Q: What does LDA give for perovskite-phase CaTiO3 with Na occupying 2 of the Ca sites and Ta occupying 2 of the Ti sites in 8 formula units (one quasi-random cell, stress-free) (remark: not checked against measurements; the perovskite cell's tilts and polarity may come from its cation order)?
A: The energy relative to 0.75 perovskite CaTiO3 + 0.25 perovskite NaTaO3 is 41.8 meV per formula unit.